Computed values

| Formula | Symmetry | Functional | Average volume per atom [Å3/atom] |
|---|---|---|---|
| TcGe2 | C2/m | DFT-r2SCAN | 16.0 |